formula; symmetry; system; theory; result
In1 Nb2 Ru2; Cmcm; -; r2SCAN meta-GGA; "elastic constant (C11) 335 GPa; elastic constant (C12) 157 GPa; elastic constant (C13) 152 GPa; elastic constant (C22) 343 GPa; elastic constant (C23) 129 GPa; elastic constant (C33) 331 GPa"
Na4ThNp3S8; R-3m; -; r2SCAN meta-GGA; "states at the Fermi level per eV per atom of its element (Th 6d) 0.70; states at the Fermi level per eV per atom of its element (Th 5f) 0.37; states at the Fermi level per eV per atom of its element (Np 6d) 0.64; states at the Fermi level per eV per atom of its element (Np 5f) 0.61; states at the Fermi level per eV per atom of its element (S 3p) 0.055"
Au4 Ga4 Y3; Immm; -; r2SCAN meta-GGA; volume 20.3 Å³ per atom
In5 Ni2 Ti4; P2/m; -; r2SCAN meta-GGA; "log moment slope with log volume 2.27; hydrostatic bulk modulus 102 GPa"
Eu3NbN4; Fmm2; -; r2SCAN meta-GGA; "magnetisation 1.86 T; spin polarisation at Fermi level 100 %"
Cs3 Np1 Se9 U2; P-3m1; 237Np nuclear gamma resonance (NGR) spectrum; r2SCAN+rVV10; isomer shift against NpAl2 (Np) -3 mm/s
C2H7GdO8S; P-1; -; r2SCAN+rVV10; "bulk over shear modulus 2.15; longitudinal sound speed 5.07 km/s; transverse sound speed 2.72 km/s; mean sound speed 3.04 km/s; Debye temperature 434 K; minimum lattice thermal conductivity 1.3 W/(m K)"
Ca1 Ni2 O8 P2; R-3; -; HSE06 hybrid DFT; sizes of the largest moments within atomic spheres (Ni) 1.73 μB